First-principles data

| formula | case | method | remark | energy of the initial state with respect to the neutral site plus free HF [eV] | relative energy of the final state (zero: separated neutral site and HF gas molecule) [eV] |
|---|---|---|---|---|---|
| a regular Si-N bond near the interface of nitrided SiO2 on 4H-SiC(11-20) | 0.8 Å into the 4H-SiC from interface 1, total charge 0, reaction: among the atoms of Si-N + HF, a step that breaks F-H and forms Si-F and N-H | r2SCAN+rVV10 | one path at one site in one model; not checked against measurements | -0.25 | 0.20 |